DFT results

Q: What does optB88-vdW give for a neutral As interstitial in Sc4As3S (Cmmm) (32-atom cell, from the pure elements) (remark: doubtful: it includes the strain energy of another functional's geometry)?
A: The ΔE<sub>f</sub> is 4.03 eV.

Q: What does LDA give for a neutral Ni vacancy in Rh7Ni (Fm-3m) (32-atom cell, Ni-rich) (remark: doubtful: it includes the strain energy of another functional's geometry)?
A: The ΔE<sub>f</sub> is 2.07 eV.

Q: What does BLYP give for Fe<sub>3</sub>Co<sub>2</sub>Pt<sub>4</sub> (C2/m, monoclinic)?
A: The density of states within about 0.2 eV of the Fermi energy is 0.776 states/eV per atom, the spin polarization near the Fermi level is -48.88 % and the maximum local spin moment is 2.937 Bohr magnetons.

Q: What does HISS give for LaRh<sub>3</sub>In<sub>4</sub> (Im-3m, cubic)?
A: The density of states within about 0.4 eV of the Fermi energy is 0.683 states/eV per atom.

Q: What does r²SCAN give for an isolated sheet of Hf<sub>2</sub>TiTe<sub>6</sub> (C2/m, monoclinic) (1 ML) (remark: doubtful: it includes the strain energy of another functional's geometry)?
A: The formation energy per atom is -0.90 eV per atom.

Q: What does GGA-PBEsol give for a Cr<sub>2</sub>SbTe<sub>6</sub>(11-20) slab (P-31m, trigonal) (film 7.0 angstroms in thickness) (remark: not the ground state)?
A: The density of states within about 0.2 eV of the Fermi energy is 0.656 states/eV per atom, the spin polarization near the Fermi level is 25.80 % and the maximum local spin moment is 2.270 Bohr magnetons.

Task: estimate the r2SCAN+SOC result for NbIn (I4/mmm).
Answer: density of states within about 0.4 eV of the Fermi energy 0.594 states/eV per atom

Q: What does HSE give for a ScPtSn(10-10) slab (P6<sub>3</sub>mc, hexagonal) (film 7.8 angstroms in thickness)?
A: The work function is 4.73 eV.

Task: estimate the MS1 result for neutral V<sub>Si</sub> in MoGeSi (P4/nmm, tetragonal) (24-atom host supercell, chemical potentials taken from the elemental phases) (remark: doubtful: it includes the strain energy of another functional's geometry).
Answer: ΔE<sub>f</sub> 2.55 eV

Q: What does GGA-PBEsol give for a Nb<sub>2</sub>B<sub>3</sub>(0 0 1) slab (Cmcm, orthorhombic) (film 9.3 angstroms in thickness)?
A: The specific surface energy is 3.40 J/m².

Task: estimate the HSE result for Si<sub>8</sub>C<sub>7</sub>Ge (Pmm2, orthorhombic).
Answer: density of states within about 0.4 eV of the Fermi energy 0.057 states/eV per atom

Q: What does EAM (force field) give for ZrCoPt2 (I4/mmm) (remark: without LO-TO splitting)?
A: The maximum zone-center phonon frequency (no LO-TO splitting) is 231 1/cm.

Q: What does r2SCAN+rVV10 give for As substituting for Se (site 1 of 3) in WMo3Se6Te2 (Cm) (1 in 12)?
A: The energy of substitution is 1.43 eV.

Q: What does GGA-PBEsol give for a BaSrPtZn(11-20) slab (R3m, rhombohedral) (film 6.7 angstroms in thickness)?
A: The density of states within about 0.2 eV of the Fermi energy is 0.712 states/eV per atom.

Task: estimate the HSEsol result for a ZnVO<sub>3</sub>(0 1 0) slab (Cmcm, orthorhombic) (film 20.3 angstroms in thickness).
Answer: net spin moment 0.20 μB per atom

Q: What does MACE-MPA-0 (machine-learned potential) give for Ag substituting for Cu (5-fold site) in CaCu2As2 (Cmme) (1 in 12)?
A: The energy of substitution is 0.53 eV.